We ran DFT-PBEsol on Ba2Ag2S2Se (space group C2/m) and found that its lowest optical phonon at the zone centre (negative if imaginary) is 54.68 cm⁻¹. We ran hybrid DFT (HSE06) on As substituting for N in Sc3GeN2 (space group P63/mmc) (1 in 12) and found that its density of states within about 0.4 eV of the Fermi level is 0.164 states/eV per atom.